Task: estimate the r2SCAN meta-GGA result for In substituting for Si in Ba3Ga2Si2 in C2/m (1 in 10).
Answer: average DOS within approximately ±0.4 eV of the Fermi level 0.432 states/eV per atom

Task: estimate the HSE06 hybrid DFT result for beta-tungsten monoboride in No. 63.
Answer: average DOS within approximately ±0.4 eV of the Fermi level 0.305 states/eV per atom

Q: What does DFT-LDA give for a neutral interstitial O atom in MgScZr in No. 129 (calculated in a cell of 24 atoms)?
A: The average DOS within approximately ±0.4 eV of the Fermi level is 0.937 states/eV per atom.

Task: estimate the r²SCAN+SOC result for HfTaN in P4/nmm.
Answer: average DOS within approximately ±0.4 eV of the Fermi level 0.427 states/eV per atom

Task: estimate the r2SCAN meta-GGA result for Ti12CO3N2 in Cmm2.
Answer: average DOS within approximately ±0.4 eV of the Fermi level 0.517 states/eV per atom

Q: What does r2SCAN meta-GGA give for a neutral Mo-on-Te antisite defect (3-fold site) in BaMo₆Te₈ in No. 148 (calculated in a cell of 30 atoms) (remark: doubtful: the average over energy may be far from the value at the Fermi level itself, and can even change the other way)?
A: The average DOS within approximately ±0.4 eV of the Fermi level is 0.291 states/eV per atom.

Q: What does r²SCAN+D3(BJ) give for La₃Zn₈In₃ in No. 12?
A: The average DOS within approximately ±0.4 eV of the Fermi level is 0.479 states/eV per atom.

Task: estimate the r2SCAN meta-GGA result for a neutral vacancy on the O sublattice (site 1 of 3) in Sr₂ZrTaO₆ in No. 2 (calculated in a cell of 30 atoms).
Answer: average DOS within approximately ±0.4 eV of the Fermi level 0.269 states/eV per atom

Task: estimate the r²SCAN+SOC result for ordered Sn₀.₁Si₀.₄Ge₀.₅ in No. 160.
Answer: average DOS within approximately ±0.4 eV of the Fermi level 0.061 states/eV per atom

Task: estimate the MS-B86bl result for L12 TaIr3 in Pm-3m.
Answer: average DOS within approximately ±0.4 eV of the Fermi level 0.397 states/eV per atom

Task: estimate the SOGGA result for a neutral vacancy on the Ga sublattice in Ba₃Ga₂ in No. 127 (calculated in a cell of 40 atoms).
Answer: average DOS within approximately ±0.4 eV of the Fermi level 1.235 states/eV per atom

Task: estimate the DFT (PBEsol) result for PtPd₅GeSi₂ in No. 38.
Answer: average DOS within approximately ±0.4 eV of the Fermi level 0.217 states/eV per atom

Task: estimate the HSE06 hybrid DFT result for a neutral Nb-on-Sb antisite in GeNb2SiSb2 in P-4m2 (24-atom cell).
Answer: average DOS within approximately ±0.4 eV of the Fermi level 0.231 states/eV per atom

Task: estimate the HISS result for a substitutional Y impurity at the Sc site (next to 3 As, 2 S and 1 Sb) in Sc₆SbAs₃S₂ in No. 2 (substitution level 1/18).
Answer: average DOS within approximately ±0.4 eV of the Fermi level 0.252 states/eV per atom

Task: estimate the r2SCAN meta-GGA result for a substitutional Zr impurity at the Co site in C15 NbCo₂ in No. 227 (6.25% Zr doping).
Answer: average DOS within approximately ±0.4 eV of the Fermi level 1.372 states/eV per atom

Q: What does SCAN give for Rh₅In₆ in No. 71?
A: The average DOS within approximately ±0.4 eV of the Fermi level is 0.391 states/eV per atom.

Task: estimate the AM05 result for a neutral vacancy on the Yb sublattice in YbMgGe in No. 62 (calculated in a cell of 24 atoms).
Answer: average DOS within approximately ±0.4 eV of the Fermi level 0.371 states/eV per atom

Task: estimate the r2SCAN meta-GGA result for a substitutional Sc impurity at the U site in cubic Laves phase uranium dialuminide (substitution level 1/8) (remark: doubtful: the cell isn't fully relaxed).
Answer: average DOS within approximately ±0.4 eV of the Fermi level 1.489 states/eV per atom, spin polarization P close to the Fermi level 61.39 %, total magnetic moment per cell 21.46 Bohr magnetons and largest atomic spin magnetic moment 2.578 Bohr magnetons

Task: estimate the r2SCAN meta-GGA result for Ni substituting for Co in Co4InO8 in F-43m (1 in 8).
Answer: average DOS within approximately ±0.4 eV of the Fermi level 0.613 states/eV per atom, spin polarization P close to the Fermi level -23.07 %, total magnetic moment per cell 0.959 Bohr magnetons and largest atomic spin magnetic moment 0.242 Bohr magnetons

Task: estimate the MS0 result for Ga substituting for Au in AuAl in Pnma (6.25% Ga) (remark: doubtful: the cells may differ in a second way, such as a distortion that only some of them made, so their differences needn't come from the stated change).
Answer: average DOS within approximately ±0.4 eV of the Fermi level 0.215 states/eV per atom

Q: What does rev-vdW-DF2 give for a neutral vacancy on the S sublattice in MgSc₄C₂S in No. 187 (calculated in a cell of 32 atoms)?
A: The average DOS within approximately ±0.4 eV of the Fermi level is 0.606 states/eV per atom.

Q: What does HSE06 hybrid DFT give for a neutral Ta-on-Mo antisite defect (next to 4 Mo and 4 Ta) in Ta₅Mo₃ in No. 25 (calculated in a cell of 32 atoms)?
A: The average DOS within approximately ±0.4 eV of the Fermi level is 0.793 states/eV per atom.

Q: What does HSE06 hybrid DFT give for Zn substituting for Ga in Sr2RuGa6 in P-3 (1 in 18)?
A: The average DOS within approximately ±0.4 eV of the Fermi level is 0.349 states/eV per atom.

Task: estimate the SCAN+rVV10 result for a substitutional Hf impurity at the Ti site in TiMoAuAl in No. 47 (substitution level 1/8).
Answer: average DOS within approximately ±0.4 eV of the Fermi level 0.622 states/eV per atom